Task: estimate the r2SCAN result for a Ge DB backed by three Ge atoms near the Ge(110)/GeO2 interface (0.7 Å into the Ge from interface 2) (remark: one site in one model; one charge is only metastable; the same calculation in HSE06 failed its lab check on Si and SiC).
Answer: +1/0 CTL with respect to the VBM of Ge -0.39 eV and 0/-1 CTL with respect to the VBM of Ge -0.04 eV